Computed values

We ran PBEsol on Ru₆Ir (P-3m1) (ε_biax = -0.8% in the (10-10) plane) and found that its volume per atom is 13.3 A^3/atom.
When Ag₂ZnO₂ (P2₁/c) is calculated with PBE, the volume per atom is 15.0 A^3/atom.